Formula & Symmetry & System & Method & Remark & Enthalpy of formation [eV/atom] \\
\hline
Mn3Al3SiGe2 & Amm2 & - & DFT-HSE06 & - & 0.25 \\
Cu₂HgSnTe₄ & I4̄2m & - & DFT-HSE06 & doubtful: it includes the strain energy of another functional's geometry & -0.27 \\
Fe8Au & Immm & spins ferromagnetic & DFT (LDA) & doubtful: it includes the strain energy of another functional's geometry & 0.14 \\
Pb₄ZnS₄Se & R3m & - & DFT-r2SCAN & - & -0.62 \\
Pt2In & P63/mmc & - & DFT-PBEsol & - & -0.34 \\
Ca₂ZnAsSb & Cmc2₁ & - & DFT-r2SCAN & - & -1.06 \\
Nb₂Ru & I4/mmm & - & DFT (LDA) & - & -0.13 \\
AlInN₂ & P2₁/m & - & MACE-MPA-0 (machine-learned potential) & doubtful: it includes the strain energy of another functional's geometry & 0.14 \\
SrGe₂Te₃ & Immm & - & DFT-r2SCAN & - & -0.58 \\
Y₆P₂SbAs₃ & Cm & - & DFT-HSE06 & doubtful: it includes the strain energy of another functional's geometry & -1.74 \\
Zr₂CoZn & P4/mmm & - & RPA@r²SCAN & not the ground state; doubtful & -0.26 \\
CuMoSe3Te & Pm & - & SOGGA & doubtful: it includes the strain energy of another functional's geometry & -0.15 \\
Zr₃SiP & Cmcm & - & DFT-r2SCAN & - & -1.05 \\
Al₂B₅N₄As₃ & Imm2 & - & DFT-r2SCAN & - & -0.25 \\
SnGeSi₄ & P3m1 & - & DFT (LDA) & - & 0.09 \\
Cd₂SnHg₃Te₆ & Cm & - & PET-OMAD-S (machine-learned potential) & - & -0.17 \\
Sr₄Hf₃TiO₁₁ & Pm & - & DFT-HSE06 & - & -3.24 \\
ZnHfO3 & Amm2 & - & DFT-r2SCAN & - & -2.52 \\
Al₆PAs₅ & R3 & - & DFT-HSE06 & - & -0.65 \\
C₂₄H₁₅F₆O₈PS₈ & P1̄ & - & r²SCAN+D3(BJ) & - & -0.52 \\
Ba₂ScBiSn₂O₉ & Cmmm & - & DFT-PBEsol & - & -2.31 \\
Ca₂Pd₃Ga & R3̄m & - & SevenNet-l3i5 (machine-learned potential) & - & -0.78 \\
Co₂In₃MnS₈ & R3̄m & - & DFT-PBEsol & - & -0.43 \\
Rh₅Ni₄ & C2/m & - & PET-OMat-S (machine-learned potential) & - & 0.04 \\